Computed values

Ca4GeTe4Se (space group I4, tetragonal) by optB88-vdW (remark: doubtful: it includes the strain energy of another functional's geometry) => energy of mixing from Ca4GeSe5 and Ca4GeTe5 in the I4 structure 16.18 meV/atom